First-principles data

[DD-PBE0 on HSE06 geometries] zincite (zinc monoxide), Cu_Zn–Li_Zn complex, charge 0, spin 1, about Cs symmetry, nucleus: Zn with 4 O at 1.95 to 2.04 Å, 3.23 Å from the atom with the most spin, mean of 2 alike: CQ(⁶⁷Zn) = 12.1 MHz, N↑ − N↓ in the atom's Voronoi cell = 0.005 electrons